Simulation summary

GeBi2Te4 (R-3m, no. 166), R-3m order with 20% unlike pairs
functional: r2SCAN+rVV10
E − E(R-3m order, 40% unlike pairs): 14.69 meV/atom

Pb4S2SeTe (R-3m, no. 166), R-3m order with 20% unlike pairs
functional: DFT (PBEsol)
E − E(R-3m order, 40% unlike pairs): 0.321 meV/atom

Lu4Sb2BiAs (R3m, no. 160), R3m order with 30% unlike pairs
functional: N12
remark: doubtful: it includes the strain energy of another functional's geometry
E − E(R-3m order, 40% unlike pairs): 0.816 meV/atom

SnIn2Se4 (tin indium selenide) (R3m, no. 160), R3m order with 10% unlike pairs
functional: PET-MAD-S 1.6 (machine-learned potential)
remark: doubtful: it includes the strain energy of another functional's geometry
E − E(R-3m order, 40% unlike pairs): 18.44 meV/atom